Calculated properties

Formula; Symmetry; System; Theory; Magnetic moment [Bohr magnetons per atom]
Ba2La2Cr4O11; Cmmm; -; PBE+U; 0.00
manganese(II) sulfide; Cmc2_1, No. 36; uniaxially strained by +1.5% along [100]; DFT (PBEsol); 0.00